According to a mean-field microkinetic model on r²SCAN+rVV10//rev-vdW-DF2 (worse than guessing on published processes), thermal ALD of Ir on Ir(211) from IrCp(CO)2, then HCOOH (doses: 10 Pa for 2 s then 100 Pa for 10 s, with 5 s purges) (remark: this model missed its lab check; every site acts as a step edge in the model; the precursor already loosens a ligand as it lands; the model has no sink for the precursor's carbon, so any that stays limits growth; no growth of Ir, with solid C favoured; that may be false, as this functional puts deposition too far uphill; not yet steady) has a net Ir loading per cycle at T = 200 °C of 0.011 atoms/nm².